Compound  System  Method  Remark  Highest filled level relative to the wurtzite phase's (aligned at the anions) [eV]  Lowest empty level relative to the wurtzite phase's (aligned at the anions) [eV]
zinc blende GaN with Zn on 16.7% of the cation sites and Sn on 16.7% of the cation sites  stress-free, one quasi-random Ga32Zn8Sn8N48 cell  HSE06 on r²SCAN+rVV10 geometries  not checked against measurements  -0.29  -0.05
strontium and germanium co-doped GaN, hexagonal BN-like polymorph with planarity enforced, 16.7% and 16.7% of cation sites respectively  no applied stress, one SQS realization with cell contents Ga₃₂Sr₈Ge₈N₄₈  HSE06 on r²SCAN+rVV10 geometries  not checked against measurements  -0.05  -0.23
zinc blende AlN co-doped with 16.7% Ga and 16.7% La on the cation sites  no applied stress, one SQS realization with cell contents Al₃₂Ga₈La₈N₄₈  HSE06 on r²SCAN+rVV10 geometries  not checked against measurements  -0.10  -0.02
rock salt ZnO with Li on 16.7% of the cation sites and Y on 16.7% of the cation sites  stress-free, one quasi-random Zn32Li8Y8O48 cell  HSE06 on r²SCAN+rVV10 geometries  not checked against measurements  0.00  0.43
layered hexagonal (held flat) GaN with Be on 25% of the cation sites and Zr on 25% of the cation sites  stress-free, one quasi-random Ga24Be12Zr12N48 cell  HSE06 on r²SCAN+rVV10 geometries  not checked against measurements  1.00  -0.22
zinc blende AlN with Be on 16.7% of the cation sites and Zr on 16.7% of the cation sites  stress-free, one quasi-random Al32Be8Zr8N48 cell  HSE06 on r²SCAN+rVV10 geometries  not checked against measurements  -0.46  -0.39
zinc blende AlN co-doped with 4.17% B and 4.17% Lu on the cation sites  no applied stress, one SQS realization with cell contents Al₄₄B₂Lu₂N₄₈  HSE06 on r²SCAN+rVV10 geometries  not checked against measurements  0.07  -1.14
layered hexagonal (held flat) AlN with In on 16.7% of the cation sites and Y on 16.7% of the cation sites  stress-free, one quasi-random Al32In8Y8N48 cell  HSE06 on r²SCAN+rVV10 geometries  not checked against measurements  0.80  0.13
rocksalt-structured Al₀.₇₅Sc₀.₂₅N with 4.17% of its cation sites taken by Mg and 4.17% by Zr  no applied stress, one SQS realization with cell contents Al₃₂Sc₁₂Zr₂Mg₂N₄₈  HSE06 on r²SCAN+rVV10 geometries  not checked against measurements  0.93  -0.55
layered hexagonal ZnO with Y donors on 12.5% of the cation sublattice and compensating metal-site vacancies on 6.25% of it, flat layers imposed  no applied stress, one SQS realization with cell contents Zn₃₉Y₆O₄₈  HSE06 on r²SCAN+rVV10 geometries  not checked against measurements  -0.30  -0.01
zinc blende AlN with Zn on 16.7% of the cation sites and Ge on 16.7% of the cation sites  stress-free, one quasi-random Al32Zn8Ge8N48 cell  HSE06 on r²SCAN+rVV10 geometries  not checked against measurements  -0.38  0.03
magnesium-substituted bulk GaN in the graphite-like hexagonal phase (sheets held planar, 18.8% of cations substituted, compensated by removing 6.25% of the nitrogen)  no applied stress, one SQS realization with cell contents Ga₃₉Mg₉N₄₅  HSE06 on r²SCAN+rVV10 geometries  not checked against measurements  0.40  -0.90